amorphous indium gallium oxide with an atomic In:Ga ratio of 1:5, Ga atom (with a share of the trapped electrons; neighbours O at 1.90, 1.96 and 2.08 Å; nearest metal In at 2.66 Å; 1.69 Å from the defect) at an O vacancy holding one H (charge -1; as H on metal; the missing O was bonded to 1 In and 2 Ga; nearest metals Ga at 1.7 Å, In at 1.9 Å, Ga at 2.1 Å, Ga at 3.1 Å and Ga at 3.6 Å); LAK ΔSCF on r2SCAN geometries (remark: not checked against measurements; a learned potential made the glass; metals trap two of the electrons, and in HSE06 such forms are almost never as stable as charge +1; without the cell's charged background, about 0.2 eV higher per unit of positive charge); XPS chemical shift ΔEb of the Ga 2p level relative to its mean in the defect-free film -0.16 eV